Computed values

[HISS] one H substituting for O in amorphous In-Ga-Zn oxide (In:Ga:Zn = 4:2:3) (remark: a learned potential made the glass; not checked against measurements; leaves out sites that trap nothing; some of its traps are shallow in r2SCAN, and may ionise in a larger cell): σ[ε(+1/-1)], site-to-site = 0.27 eV, transition energy E(+1/-1), standard deviation over sites, after any downhill jump in each charge state = 0.23 eV
[HSE06] monoclinic Ga2O3, carbon in an interstitial position (C_i), net magnetization 1 μB (q = +3), 0 μB (q = +2), metastable geometry for q = +2 (remark: one charge is never the lowest (negative U); a lower electronic state was found; such energies were too low in their lab check): Franck-Condon photoionization energy for electron release from charge +2 = 4.10 eV
[r2SCAN on r2SCAN+rVV10 geometries] bare Mo(110), surface Mo atom (bonded to 10 Mo, and to 2 C and Mo of the adsorbate; 0.1 Å above the adsorbate-free surface's top heavy atom) beside intact adsorbed Mo(CO)6, coverage 0.89 per nm² (remark: partly dissociated, with a bond stretched by over 18%): atoms-in-molecules (AIM) charge on Mo in the ground state = 0.47 e, final-state partial charge on Mo from Bader analysis, including the charge of the core hole = 0.00 e
[PBEsol] Si substituting for Ti at the coincidence interface of C54 TiSi2(001) with Ru(0001), one antisite atom per 0.79 nm², matched at 1:3 surface cells, rotated by 29.9°, Ru strained by 2% and 1.4%, with a the shortest axis and c the longest (remark: the same calculation in r2SCAN missed its lab check; an idealized interface, with no sites tried inside the Ru; the conductor would break within itself first): Rice–Wang cohesion change ΔW_sep per antisite atom on the TiSi2 fracture surface (negative means embrittling, positive means strengthening) = -0.68 eV
[r2SCAN+rVV10] bare NiSi(010), in the setting Pnma, whose b is the shortest axis, surface Si atom (bonded to 4 Ni and Si, and to Si of the adsorbate; 0.1 Å above the adsorbate-free surface's top heavy atom) beside intact adsorbed SiHCl3, coverage 0.89 per nm² (remark: the thin slab distorts; the surface is metastable, as it has a lower form; at best metastable, as a reacted form is lower): distance from Si to its nearest bonded Ni neighbour = 2.28 angstrom, longest Si–Ni bond length = 2.44 angstrom, d(Si–Si) = 2.49 angstrom, d(Si_surf–Si_ads) = 2.38 angstrom
[scalar-relativistic r2SCAN] an isolated pair of neutral K and Mn atoms, lowest electronic state found: E_HOMO at R = 0.5 Å = -4.28 eV, E_HOMO at R = 0.6 Å = -4.81 eV, E_HOMO at R = 0.7 Å = -6.59 eV, E_HOMO at R = 0.8 Å = -6.03 eV, E_HOMO at R = 0.9 Å = -5.47 eV, E_HOMO at R = 1 Å = -4.86 eV
[binary-encounter-Bethe (BEB) theory on Hartree-Fock orbitals with an ωB97M-V threshold] gaseous HfCpH3, name: (cyclopentadienyl)trihydridohafnium (remark: not checked against measurements; Hartree-Fock's electronic state may differ from DFT's): total ionisation cross section σ_ion for 70 eV electrons = 15.9 Å², total ionisation cross section σ_ion for 100 eV electrons = 15.3 Å², total ionisation cross section σ_ion for 200 eV electrons = 12.0 Å², total ionisation cross section σ_ion for 500 eV electrons = 6.96 Å², total ionisation cross section σ_ion for 1000 eV electrons = 4.21 Å²
[ωB97X-D3(BJ)] gaseous InF2I, name: difluoroiodoindium: harmonic frequency ω_1 (of 6 modes, lowest first) = 84 cm-1, harmonic frequency ω_2 (of 6 modes, lowest first) = 121 cm-1, harmonic frequency ω_3 (of 6 modes, lowest first) = 139 cm-1, harmonic frequency ω_4 (of 6 modes, lowest first) = 238 cm-1, harmonic frequency ω_5 (of 6 modes, lowest first) = 616 cm-1, harmonic frequency ω_6 (of 6 modes, lowest first) = 620 cm-1
[r²SCAN] H-decorated O vacancy near the interface of amorphous HfO2 on amorphous In3GaZn2O8, within non-crystalline HfO2, 2.0 Å from interface no. 1 (remark: one site in one model; a lower structure may be missing; the passivant doesn't stay bonded at the defect; its depth differs with its charge; not checked against measurements): Eb (positive if bound) vs. interstitial H 5.6 Å into amorphous HfO2, EF at the valence band maximum of amorphous In3GaZn2O8 = 0.17 eV, E_bind (> 0 if bound) relative to interstitial H 5.6 Å into amorphous HfO2, EF at mid-gap (a-In3GaZn2O8) = 0.17 eV, binding energy of H relative to interstitial H at 5.6 Å into the amorphous HfO2, positive for bound, EF at the a-In3GaZn2O8 CBM = 0.17 eV
[LAK ΔSCF on r2SCAN geometries] amorphous InGaZnO_x (In/Ga/Zn molar ratio 1/3/2), Ga atom (with a share of the trapped electrons; neighbours O at 1.84, 1.85 and 1.87 Å; nearest metal In at 2.70 Å; 1.59 Å from the defect) at an O vacancy (charge 0; the missing O was bonded to 2 In and 1 Ga; nearest metals Ga at 1.6 Å, In at 1.7 Å, In at 2.2 Å, Zn at 2.7 Å and Ga at 2.7 Å) (remark: not checked against measurements; a learned potential made the glass): Ga 2p core-level shift (CLS) from the mean Ga binding energy in the pristine film = -0.62 eV
[DD-RSH-CAM] rock salt MgO, substitutional nickel impurity at the magnesium site (NiMg) (remark: this method missed its lab check on levels): zero-phonon line (ZPL) for electron capture at q = +1 = 6.70 eV, Franck-Condon shift dFC for capture of an electron by a center of charge +1 = 1.37 eV, avg. phonon energy (e⁻ capture at q = +1) = 78 meV, lower bound on the Huang–Rhys factor S for electron capture in charge state +1 = 17.5, classical NMP barrier (e⁻ capture, initial charge state +1) = 5.19 eV, photoluminescence peak energy for radiative recombination of a conduction-band electron with the defect in charge state +1 = 5.33 eV
[HSE06] interstitial O in amorphous In-Ga-Zn oxide (In:Ga:Zn = 2:3:1), mean over sites, Fermi level at the conduction band minimum, against ½O2 (remark: a learned potential made the glass; not checked against measurements, and a related check on crystals missed): charged-state formation energy (q = 0) = 1.01 eV, charged-state formation energy (q = -2) = -1.18 eV
[ωB97M-V/SMD//B3LYP-D4] the first intermediate in the aqueous cleavage of the B-O bond of BF2-OSi(OH)3 (a cluster model of borosilicate glass) by HF with H3O⁺, 3 further explicit waters, etchant at 1 mol/L, its parts already together, associative path; at this point: adduct: bond order (Wiberg) of the B–O linkage to the departing fragment = 0.80, intrinsic atomic orbital (IAO) charge on the B center = 1.07 e, leaving O atom charge (IAO) = -0.92 e
[LDA on r2SCAN geometries] Al2Au (Fm-3m, #225), γ-line for a rigid shift of 1/2[110] on the (001) plane, d = 1.50 Å between the atomic planes on either side of the cut (remark: not checked against measurements): unstable stacking energy, atoms relaxed only perpendicular to the fault plane = 2038 mJ/m²
[ωB97M-V//ωB97X-D3(BJ)] gas-phase dissociation ZrF4(NH3)⁺ (in loosely held pieces) → ZrF3(NH3) + F⁺ (remark: not checked against measurements): ΔE of dissociation at 0 K = 13.78 eV
[r2SCAN+rVV10] fully strained (unrelaxed in-plane) epitaxial Au layer on Pd(110) (remark: this method missed its lab check on wetting; the program warned about an electronic state; the slab's magnetism may be an artefact): ΔE per atom for adding monolayer 1 from unstrained bulk metal (< 0 for wetting) = -0.48 eV, formation energy per atom of monolayer 2 relative to the unstrained bulk metal = -0.06 eV, formation energy per atom of monolayer 3 relative to the unstrained bulk metal = -0.03 eV, energy per unit area to cover the bare substrate with one monolayer taken from the bulk metal = -0.72 J m⁻², mean adatom binding energy in the first ML, gas-phase atom reference (positive = bound) = 4.30 eV, first-monolayer subsurface energy relative to the surface overlayer, per atom (negative if burial is favoured) = 0.25 eV
[PBE0-D3(BJ)//ωB97X-D3(BJ)] the gas-phase dissociative electron attachment e⁻ + GaMe3(AsH3) → GaMe2(AsH3)⁻ + CH3 (remark: not checked against measurements): thermochemical reaction threshold ΔE(0 K) = 2.25 eV
[r2SCAN ΔSCF] zinc blende InP, phosphorus vacancy (VP), charge +1, atom: In with 3 P at 2.51 Å, 2.9 Å from the defect (remark: such values missed their lab check, which had only other elements; one k-point can split like atoms by about 0.3 eV): In 3d binding energy shift with respect to the pristine bulk = 0.70 eV, initial-state component of the indium 3d XPS chemical shift, referenced to the defect-free host = 0.81 eV, screening contribution to the In 3d binding-energy shift with respect to the pristine crystal = -0.11 eV
[r2SCAN+rVV10] OH-terminated amorphous Al2O3 (7.2 OH nm⁻²), reaction O-[C4H12NSi]* + Mo(NtBu)2(NMe2)2 → O-Mo(NtBu)2(NMe2)* + [C4H12NSi]NMe2 (Mo(NtBu)2(NMe2)2 = bis(tert-butylimido)bis(dimethylamido)molybdenum) at a full inhibitor layer of bis(dimethylamino)dimethylsilane (bound by SiMe2(NMe2)2 + H* → SiC4H12N* + C2H7N; 1.8 per nm²), 1.11 nm² supercell (remark: an unconfirmed saddle; one patch of a glass that a learned potential made; the slab has a lower form): transition-state Bader charge of the reacting O atom = -1.49 e, transition-state Bader charge of the reacting Si atom = 3.03 e, transition-state Bader charge of the reacting Mo atom = 2.34 e, transition-state Bader charge of the reacting N atom = -1.44 e
[harmonic transition-state theory on RPBE//rev-vdW-DF2] dissociation step O2(a) → 2 O(a) over Ir(111) with an acac surface density of 3.1 nm⁻², 1.61 nm² cell, acac: acetylacetonate (remark: the layer rearranges into a lower form than its reference; an adsorbed state may be short-lived; the layer has a lower arrangement that the search missed; the barrier may be far too high, as the path may not begin at the reactant's lowest pose; counts from the reactant's rearranged layer; the top may be too high, as its layer is in a higher form than the reactant's; the search may have missed a lower arrangement of the layer): log10 of the rate constant of the forward reaction in s⁻¹ at 200 °C = 13.0, log10 of the rate constant of the forward reaction in s⁻¹ at 300 °C = 13.1, log10 of the rate constant of the forward reaction in s⁻¹ at 400 °C = 13.1
[r2SCAN+rVV10] one Kr atom on free-standing graphene with a six-atom hole (one ring) whose 6 rim atoms each carry one H (remark: r2SCAN+rVV10 missed its lab check on the few such cases measured): saddle-point energy for passage through the sheet, referenced to the gas phase = 2.96 eV, energy of physisorption (negative if energetically favourable) = -0.170 eV, activation energy for permeation from the physisorbed state = 3.13 eV
[optB88-vdW//rev-vdW-DF2] an adlayer of atomic I on Si-terminated C54-TiSi2(111), 1.36 nm² cell (remark: not checked against measurements): adsorbate formation energy averaged over the layer, 0.7 nm⁻², with the chemical potential set by I2(g) = -1.34 eV, adsorbate formation energy averaged over the layer, 2.2 nm⁻², with the chemical potential set by I2(g) = -1.35 eV, adsorbate formation energy averaged over the layer, 3.7 nm⁻², with the chemical potential set by I2(g) = -1.35 eV, adsorbate formation energy averaged over the layer, 4.4 nm⁻², with the chemical potential set by I2(g) = -1.35 eV, adsorbate formation energy averaged over the layer, 5.1 nm⁻², with the chemical potential set by I2(g) = -1.28 eV, adsorbate formation energy averaged over the layer, 5.9 nm⁻², with the chemical potential set by I2(g) = -1.24 eV
[transition-state theory on r2SCAN+rVV10] amorphous SiOCN (hydrogen content 11 at.%, cell composition Si40O40N18C10H14), one Kr atom, at the diffusion bottleneck of one supercell, ring containing 9 Si, 2 C, 4 N and 3 O, centred 1.82 Å from the nearest atom of the undistorted network, closest approach Kr···H 2.44 Å (remark: not checked against measurements; the glass is a bond-switching model; uncertain by an order of magnitude or more; a real film may be far more permeable): log_10 of the 200 °C dilute-gas permeability through that cell, expressed in mol s⁻¹ m⁻¹ Pa⁻¹ = -32.9, log_10 of the 400 °C dilute-gas permeability through that cell, expressed in mol s⁻¹ m⁻¹ Pa⁻¹ = -27.4
[rev-vdW-DF2 on r2SCAN+rVV10 geometries] borophosphosilicate glass (BPSG) with 3 B and 2 P atoms per 14 Si atoms (Si28B6P4O75 cell), one CH4 molecule (remark: not checked against measurements; the glass is a bond-switching model; in some cells counted from a lower form of the glass, or the gas only turns or shifts at the saddle): gas permeation barrier, taken as the maximum insertion energy along the easiest path through the glass with respect to the free gas (median of 5 supercells) = 1.35 eV, median percolation barrier for diffusion through 5 glass cells, each measured from its deepest site = 1.55 eV
[PBEsol] rutile TiO2, (110) film strained 50% of the way to the lattice of MoO2, space group Imma, the ideal rutile cell's axes a ≤ b (remark: the same calculation in r2SCAN+rVV10 missed its lab check; r2SCAN+rVV10 missed a lab check of how strain shifts anatase's soft mode; undoped rutile TiO2 comes out much too soft): wavenumber of the soft transverse optical phonon polarised along a = 119 cm-1, b-axis soft-mode frequency = 119 cm-1, polar soft-mode frequency ωSM along c = 109 cm-1, soft-mode share of the a-axis lattice permittivity = 0.15, proportion of the ionic dielectric response along b arising from the soft phonon = 0.15, soft-mode fraction of the ionic dielectric constant along c = 0.23
[r²SCAN] substitutional F on the O site in amorphous Ga-Zn-O (Ga:Zn = 1:1), O site originally coordinated by Ga (1.80 Å) and two Zn (1.85, 1.96 Å), EF at the CBM, referenced to ½F2 and ½O2 (remark: a learned potential made the glass; not checked against measurements; one site in one model; includes a lasting rearrangement of the glass): charged-state formation energy (q = +1) = -0.38 eV
[B3LYP-D4/C-PCM] the second transition state in the aqueous cleavage of the Si-O bond of Si(OSiH3)2(OH)-OSiH3 (a cluster model of SiO2) by HF with HCl, 3 further explicit waters, etchant at 1 mol/L, its parts already together, associative path; at this point: H transfer: Si–O_LG distance (LG: leaving group) = 1.807 angstrom, unsigned wavenumber of the imaginary mode = 423 cm-1
[PBEsol] rock-salt MgO with 4 Be for Mg in 16 formula units, one quasi-random cell, (111) film clamped to the lattice of VN, space group P1 (remark: not checked against measurements; for one orientation of the dopants): lowest zone-center optical phonon frequency of the 32-atom cell without LO-TO splitting = 143 cm-1, frequency of the highest zone-center optical mode (32 atoms per cell, no LO/TO splitting) = 998 cm-1
[r2SCAN+rVV10//PBE0-D3(BJ)] gas-phase reaction WO2F2 → WOF2 + O (remark: not checked against measurements): ΔH_298K of reaction = 710.2 kJ mol⁻¹
[optB88-vdW//rev-vdW-DF2] CHCHC adsorbed on Rh(111) precovered with 7.9 O per nm², 1.01 nm² cell (remark: the same calculation in rev-vdW-DF2 missed its lab check on clean surfaces; the layer rearranges into a higher form than its reference, and a lower one may exist; the search may have missed a lower arrangement of the layer): E_form using CH4 gas and H2 gas as references = 4.92 eV, weakening of adsorption relative to the clean surface (positive if weaker) = 1.69 eV
[scalar-relativistic r2SCAN] single gas-phase pair of neutral H and O atoms, for the lowest-energy unrestricted determinant found: net number of unpaired electrons at 0.05 Å = 1, net number of unpaired electrons at 0.07 Å = 1, net number of unpaired electrons at 0.1 Å = 1, net number of unpaired electrons at 0.125 Å = 1, net number of unpaired electrons at 0.15 Å = 1, net number of unpaired electrons at 0.2 Å = 1
[TASK] Si vacancy defect near the (001) Si/Si4O5N2 interface, 1.8 Å on the Si side of interface 2, site bonded to 4 Si atoms (remark: one site in one model; one charge is only metastable; includes a wider rearrangement of the stack; not converged with the cell's size; the same calculation in HSE06 missed its lab check): Et − Ev (+2/+1), Si = -0.85 eV, Et − Ev (+1/0), Si = -0.15 eV, Et − Ev (-1/-2), Si = 1.15 eV